DFT results

| crystal | space group | method | result |
|---|---|---|---|
| HfZn2Ge2 | Cmcm | r²SCAN | interband ε2 (3 eV) 22; interband ε2 (5 eV) 10 |
| Sr2Pt3ZnAl4 | P-4m2 | r²SCAN | interband ε2 (3 eV) 4.4; interband ε2 (5 eV) 6.0 |
| Pd8CuP2 | C2/m | r²SCAN | interband ε2 (0.5 eV) 75; interband ε2 (0.75 eV) 47; interband ε2 (1 eV) 35; interband ε2 (1.25 eV) 27; interband ε2 (1.5 eV) 24; interband ε2 (2 eV) 18 |
| Mg4Pd7Ga6 | Im-3m | r²SCAN | interband ε2 (0.5 eV) 107; interband ε2 (0.75 eV) 55; interband ε2 (1 eV) 41; interband ε2 (1.25 eV) 24; interband ε2 (1.5 eV) 26; interband ε2 (2 eV) 15 |
| YTi2Co3 | P4/mmm | r²SCAN | interband ε2 (0.5 eV) 35; interband ε2 (0.75 eV) 29; interband ε2 (1 eV) 19; interband ε2 (1.25 eV) 15; interband ε2 (1.5 eV) 20; interband ε2 (2 eV) 21 |
| Ta4W3 | R-3m | r²SCAN | interband ε2 (0.5 eV) 41; interband ε2 (0.75 eV) 16; interband ε2 (1 eV) 14; interband ε2 (1.25 eV) 14; interband ε2 (1.5 eV) 17; interband ε2 (2 eV) 21 |
| Pd3Si | I-4 | r²SCAN | interband ε2 (0.5 eV) 94; interband ε2 (0.75 eV) 46; interband ε2 (1 eV) 32; interband ε2 (1.25 eV) 29; interband ε2 (1.5 eV) 25; interband ε2 (2 eV) 16 |
| Pa3N4Se | P4/mmm | r²SCAN | interband ε2 (0.5 eV) 4.2; interband ε2 (0.75 eV) 3.5; interband ε2 (1 eV) 2.2; interband ε2 (1.25 eV) 1.6; interband ε2 (1.5 eV) 1.4; interband ε2 (2 eV) 1.1 |
| NbRu2Zn | Fm-3m | r²SCAN | interband ε2 (3 eV) 48; interband ε2 (5 eV) 12 |
| Ca5Pd6Ag | Immm | r²SCAN | interband ε2 (3 eV) 7.3; interband ε2 (5 eV) 4.2 |
| KCuZrTe2S | Cmcm | r2SCAN+rVV10 | interband ε2 (0.5 eV) 12; interband ε2 (0.75 eV) 6.8; interband ε2 (1 eV) 3.5; interband ε2 (1.25 eV) 3.9; interband ε2 (1.5 eV) 3.6; interband ε2 (2 eV) 8.5 |
| SrCaPdPt | Amm2 | r²SCAN | interband ε2 (0.5 eV) 40; interband ε2 (0.75 eV) 32; interband ε2 (1 eV) 27; interband ε2 (1.25 eV) 24; interband ε2 (1.5 eV) 18; interband ε2 (2 eV) 13 |
| Zr5CP3 | P63/mcm | r²SCAN | interband ε2 (0.5 eV) 65; interband ε2 (0.75 eV) 40; interband ε2 (1 eV) 36; interband ε2 (1.25 eV) 31; interband ε2 (1.5 eV) 32; interband ε2 (2 eV) 22 |
| Ca2CuZn7 | P-4m2 | r²SCAN | interband ε2 (3 eV) 4.1; interband ε2 (5 eV) 4.7 |
| Ni3Rh2 | I4/mmm | r²SCAN | interband ε2 (3 eV) 13; interband ε2 (5 eV) 4.7 |
| La2Pt4GeP3 | P-4m2 | r²SCAN | interband ε2 (3 eV) 12; interband ε2 (5 eV) 8.9 |
| BaPd2Ge2 | Cmcm | r²SCAN | interband ε2 (0.5 eV) 20; interband ε2 (0.75 eV) 17; interband ε2 (1 eV) 18; interband ε2 (1.25 eV) 18; interband ε2 (1.5 eV) 22; interband ε2 (2 eV) 14 |
| CaRh2Zn2B | P4/mmm | r²SCAN | interband ε2 (0.5 eV) 18; interband ε2 (0.75 eV) 14; interband ε2 (1 eV) 21; interband ε2 (1.25 eV) 23; interband ε2 (1.5 eV) 21; interband ε2 (2 eV) 13 |
| YMgCu2Ga2 | P-3m1 | r²SCAN | interband ε2 (0.5 eV) 46; interband ε2 (0.75 eV) 41; interband ε2 (1 eV) 29; interband ε2 (1.25 eV) 26; interband ε2 (1.5 eV) 18; interband ε2 (2 eV) 9.1 |
| TiNi2Pt | Cmcm | r²SCAN | interband ε2 (0.5 eV) 28; interband ε2 (0.75 eV) 31; interband ε2 (1 eV) 41; interband ε2 (1.25 eV) 54; interband ε2 (1.5 eV) 47; interband ε2 (2 eV) 47 |
| G-phase Nb6Ni16Si7 | - | r²SCAN | interband ε2 (0.5 eV) 97; interband ε2 (0.75 eV) 59; interband ε2 (1 eV) 35; interband ε2 (1.25 eV) 29; interband ε2 (1.5 eV) 26; interband ε2 (2 eV) 27 |
| ThBC | P4_122 | r²SCAN | interband ε2 (3 eV) 5.9; interband ε2 (5 eV) 7.4 |
| Ca2Ni3PdSb4 | P-4m2 | r²SCAN | interband ε2 (0.5 eV) 65; interband ε2 (0.75 eV) 41; interband ε2 (1 eV) 28; interband ε2 (1.25 eV) 20; interband ε2 (1.5 eV) 13; interband ε2 (2 eV) 8.6 |
| Fe2RhGa | F-43m | r²SCAN | interband ε2 (3 eV) 19; interband ε2 (5 eV) 7.9 |